Computed values

With py-sc-fermi, on r²SCAN's energies with HSE06's band edges, we obtain for LiNbO3-type zinc metastannate (space group R3c) a log10 of the free electron concentration in cm⁻³ at 300 K of 19.6 and a base-10 logarithm of the donor concentration in solid solution (atoms/cm³) of 20.3.

Calculations on zinc metavanadate (ZnV2O6) (space group Pbcn) with py-sc-fermi, on r²SCAN's energies with HSE06's band edges yield a log10 of the free electron concentration in cm⁻³ at 300 K of 2.7 and an EC − EF at 300 K of 1.06 eV.